Computed values

Compound	System	Functional	Remark	Result
reaction Rh(Me-amd)(CO)2* → Rh(Me-amd)(CO)* + CO* on Rh(111) precovered with 10.2 Si per nm²	1.57 nm² cell, Me-amd: N,N'-dimethylacetamidinate	harmonic transition-state theory on RPBE//rev-vdW-DF2	the barrier may be too high, as the path starts above the reactants' lowest state; may be too fast, as any rise to the separated fragments isn't counted	reactive sticking coefficient at 300 °C (log10) -0.2
reaction Ru(acac)2(CO)2* → Ru(acac)2(CO)* + CO* on Ru(0001) precovered with 5.7 CO per nm²	1.59 nm² cell, acac: acetylacetonate	harmonic transition-state theory on optB88-vdW//rev-vdW-DF2	the same calculation in rev-vdW-DF2 missed its lab check on clean surfaces' barriers; any barrier to entering the layer is left out; may be too fast, as any rise to the separated fragments isn't counted	log10 of the unblocked reaction probability per gas-surface encounter at 300 °C (no blocking by the layer) 0.0
formation of Mo(CH2CHCHCH2)2* and CH2CHCHCH2* from Mo(CH2CHCHCH2)3* on the (110) facet of Mo already carrying 1.7 CH2CHCHCH2* per nm²	1.75 nm² cell	harmonic transition-state theory on r2SCAN+rVV10//rev-vdW-DF2	the same calculation in rev-vdW-DF2 missed its lab check on clean surfaces' barriers; the barrier may be far too high, as the path may not begin at the reactant's lowest pose; a lower path, on which other bonds change too, may exist; any barrier to entering the layer is left out; only an estimate, as no saddle converged; may be too fast, as any rise to the separated fragments isn't counted	log10 of the unblocked reaction probability per gas-surface encounter at 300 °C (no blocking by the layer) 0.0
the reaction (CH3)2NNH2* → CH3N(CH2)NH2* + H* on Ir(111) precovered with 1.9 (EtCp) per nm²	1.61 nm² cell	harmonic transition-state theory on RPBE//rev-vdW-DF2	any barrier to entering the layer is left out; may be too fast, as any rise to the separated fragments isn't counted	log10 of the unblocked reaction probability per gas-surface encounter at 300 °C (no blocking by the layer) -10.9